Calculated properties

Calculations on BL ZrS$_{3}$ with r2SCAN+rVV10 yield a layer-breathing force constant per unit area (K$_{z}$) of 62.6 GPa/nm, an interlayer sliding stiffness of 18.4 GPa/nm and a van der Waals gap (nucleus to nucleus) of 3.026 Å.

With HSE06 + spin-orbit coupling, we obtain for the ZnSe/GaAs$_{1-x}$Sb$_{x}$ (x = 0.0625) interface on a (110) GaAs substrate a valence band offset (ZnSe relative to GaAs$_{0.9375}$Sb$_{0.0625}$) of -1.075 eV, a theoretical energy gap of ZnSe of 2.318 eV and a theoretical energy gap of GaAs$_{0.9375}$Sb$_{0.0625}$ of 1.146 eV.